{"formula": "ScAlAs2", "sg": "P3m1", "xc": "DFT (PBE)", "remark": "without LO-TO splitting", "highest optical phonon frequency at Γ [1/cm]": 318}
{"formula": "LiBGeO4", "sg": "I-4", "case": "+1.2% biaxial strain in the (001) plane", "xc": "SevenNet-0 (machine-learned potential)", "elastic strain energy [meV atom⁻¹]": 1.128, "average in-plane normal stress (+ tensile, − compressive) [GPa]": 1.443}
{"formula": "TaP (tantalum monophosphide)", "sg": "I4_1md, No. 109", "xc": "MACE-MPA-0 (machine-learned potential)", "V/N [A^3/atom]": 16}
{"formula": "lanthanum yttrium lutetium oxide La2YLuO6", "sg": "P3m1, No. 156", "case": "+1% uniaxial strain along [11-20]", "xc": "revPBE", "remark": "doubtful", "harmonic mean of the directional hole effective masses [m_0]": 3.485}
{"formula": "HfGeSi4N8", "sg": "F-43m, No. 216", "xc": "PET-MAD-S 1.6+D3(BJ) (machine-learned potential)", "longitudinal sound speed in the polycrystalline material [km/s]": 8.598, "transverse sound velocity v_t of the polycrystalline aggregate [km/s]": 4.850, "elastic-constant Debye temperature T_D [K]": 765.9}
{"formula": "calcium nickel zinc silicide Ca3Ni2Zn2Si4", "sg": "P-3m1, No. 164", "xc": "DFT (PBE)", "E_f [eV/atom]": -0.3}
{"formula": "TaNbCN", "sg": "Pmm2, No. 25", "xc": "DFT-LDA", "remark": "doubtful: it includes the strain energy of another functional's geometry", "E_f [eV/atom]": -0.9}
{"formula": "LiNbCl6 (lithium hexachloroniobate)", "sg": "R-3, No. 148", "case": "-2.4% uniaxial strain along [0001], other dimensions held", "xc": "DFT-LDA", "harmonic mean of the directional hole effective masses [m_0]": 0.857}